| formula | symmetry | theory | result | lab value |
|---|---|---|---|---|
| orthorhombic InS | Pnnm | DD-r2SCANH | calculated widest gap near the Fermi level 2.422 eV; calculated gap between filled and empty levels 2.422 eV | band gap = 1.9 eV (orthorhombic) |
| Ag2Cu2Al | P3m1 | EAM (force field) | shear modulus (Hill average) 31.51 GPa; Young's modulus (Hill average) 86.33 GPa; elastic constant C11 163.1 GPa; elastic constant C12 101.6 GPa; elastic constant C13 76.49 GPa; elastic constant C33 161.1 GPa | - |